First-principles data

formula, space group, system, method, remark, result
vulcanite copper monotelluride, -, "neutral Te monovacancy, supercell of 32 atoms", DFT (LDA), -, "near-Fermi-level density of states (DOS, window half-width ≈ 0.4 eV) 0.433 states/eV per atom"
ZrTi3Si8, Amm2, -, DFT-r2SCAN, -, "near-Fermi-level density of states (DOS, window half-width ≈ 0.4 eV) 0.264 states/eV per atom"
Si2CGe, P-4m2, -, DFT-PBEsol, -, "near-Fermi-level density of states (DOS, window half-width ≈ 0.4 eV) 0.208 states/eV per atom"
GaSiGe2, P1, "neutral Ga monovacancy (next to 3 Ga, 4 Ge and 3 Si), supercell of 32 atoms", PBE+D3(BJ), -, "near-Fermi-level density of states (DOS, window half-width ≈ 0.4 eV) 0.373 states/eV per atom"
Nb5MoN6, P-6m2, "Bi atom occupying a Nb lattice site (site 3 of 3), x_Bi = 20%", DFT (LDA), -, "near-Fermi-level density of states (DOS, window half-width ≈ 0.4 eV) 0.427 states/eV per atom"
Pt3NiAl4, R3, -, DFT-PBEsol, doubtful, "near-Fermi-level density of states (DOS, window half-width ≈ 0.4 eV) 0.196 states/eV per atom"
Fe2P-type Pt2Ge, -, -, rSCAN, -, "near-Fermi-level density of states (DOS, window half-width ≈ 0.4 eV) 0.211 states/eV per atom"
Zr4C3N, Pm-3m, "neutral Zr monovacancy (next to 4 C and 2 N), supercell of 32 atoms", DFT-PBEsol, -, "near-Fermi-level density of states (DOS, window half-width ≈ 0.4 eV) 0.202 states/eV per atom"
Si3C, P3m1, "N atom occupying a C lattice site, 1 in every 9 substituted", DFT (LDA), -, "near-Fermi-level density of states (DOS, window half-width ≈ 0.4 eV) 0.233 states/eV per atom"
TiMoS4, P-6m2, "Bi atom occupying a Mo lattice site, 1 in every 4 substituted", rev-vdW-DF2, -, "near-Fermi-level density of states (DOS, window half-width ≈ 0.4 eV) 0.463 states/eV per atom"
MnAu2, I4/mmm, "Ga substituting for Au, 1 in 18", DFT-r2SCAN, -, "near-Fermi-level density of states (DOS, window half-width ≈ 0.4 eV) 0.278 states/eV per atom; spin polarization P close to the Fermi level -2.05 %; maximum atom-resolved spin moment 4.179 μB"
CoNiSi2, Pmc21, -, DFT-PBEsol, -, "near-Fermi-level density of states (DOS, window half-width ≈ 0.4 eV) 0.350 states/eV per atom"
NbWTi2O8, Pm, -, DFT-PBEsol, -, "near-Fermi-level density of states (DOS, window half-width ≈ 0.4 eV) 0.430 states/eV per atom"
zeta′-Au5Sn, -, "neutral Au monovacancy (next to 9 Au and 3 Sn), supercell of 24 atoms", DFT-PBEsol, doubtful, "near-Fermi-level density of states (DOS, window half-width ≈ 0.4 eV) 0.306 states/eV per atom"
Zr5Al2C3, R-3m, "neutral C monovacancy (site 2 of 2), supercell of 30 atoms", DFT-PBEsol, -, "near-Fermi-level density of states (DOS, window half-width ≈ 0.4 eV) 0.444 states/eV per atom"
Ca2Pd3Ge, R-3m, "Zr atom occupying a Ca lattice site, x_Zr = 25%", DFT-PBEsol, -, "near-Fermi-level density of states (DOS, window half-width ≈ 0.4 eV) 0.513 states/eV per atom"
TiMoSe4, P-6m2, "In atom occupying a Mo lattice site, 1 in every 4 substituted", PBE+D3(BJ), -, "near-Fermi-level density of states (DOS, window half-width ≈ 0.4 eV) 0.607 states/eV per atom"
hcp hafnium, P63/mmc, "neutral H in an interstitial position, supercell of 36 atoms", DFT-r2SCAN, -, "near-Fermi-level density of states (DOS, window half-width ≈ 0.4 eV) 0.783 states/eV per atom"
LiBSTe, Pmm2, "neutral B monovacancy, supercell of 32 atoms", DFT-PBE, -, "near-Fermi-level density of states (DOS, window half-width ≈ 0.4 eV) 0.135 states/eV per atom"
cubic Laves phase yttrium dialuminide, -, "Zr atom occupying an Y lattice site, 1 in every 8 substituted", DFT-r2SCAN, -, "near-Fermi-level density of states (DOS, window half-width ≈ 0.4 eV) 0.441 states/eV per atom"
PtPdSi2, P21/m, "neutral Pd monovacancy, supercell of 32 atoms", SCAN, -, "near-Fermi-level density of states (DOS, window half-width ≈ 0.4 eV) 0.244 states/eV per atom"
CuO (cupric oxide), P63mc, "Ga atom occupying a Cu lattice site, x_Ga = 25%", LAK, doubtful, "near-Fermi-level density of states (DOS, window half-width ≈ 0.4 eV) 0.624 states/eV per atom"
NbW2MoSi8, Cmmm, -, DFT-r2SCAN, "doubtful: the average over energy may be far from the value at the Fermi level itself, and can even change the other way", "near-Fermi-level density of states (DOS, window half-width ≈ 0.4 eV) 0.223 states/eV per atom"
Ru2NbVO8, Immm, -, DFT (LDA), -, "near-Fermi-level density of states (DOS, window half-width ≈ 0.4 eV) 0.628 states/eV per atom; spin polarization P close to the Fermi level -0.75 %; maximum atom-resolved spin moment 0.324 μB"